Formula; Case; Method; Solution energy of V on the Ti site [eV]; Solution energy of V on the Ti site at saturation [eV]; Misfit volume of substitutional vanadium on the titanium sublattice [Å3]
C49-titanium disilicide; V as a dilute alloying solute; r2SCAN meta-GGA; -0.73; 0.67; -3.7